At the r2SCAN level, the strontium lanthanum aluminum oxide SrLaAlO$_4$ in I4mm, #107 shows a mass density of 5.94 g/cm³, a decomposition energy (negative if stable) of -10 meV per atom and an E$_{coh}$ of 6.40 eV atom⁻¹. As measured, SrLaAlO4 (tetragonal, I4/mmm) has a density of 5.93 g/cm³.

At the r2SCAN+rVV10 level, the potassium tin nitride KSnN in P6$_3$mc, #186 shows a mass density of 4.72 g/cm³, a decomposition energy (negative if stable) of 98 meV per atom and an E$_{coh}$ of 3.24 eV atom⁻¹.